DFT results

According to DD-PBE0 on HSE06 geometries, La replacing Zr adjacent to an interstitial H atom in monoclinic zirconia (charge -1, spin 1/2, about C1 symmetry, nucleus: Zr with 7 O at 2.14 to 2.23 Å and 1 H at 2.37 Å, with the most spin) (remark: not checked against measurements; this charge is never the stable one) has an e²qQ/h (⁹¹Zr) of -21.2 MHz.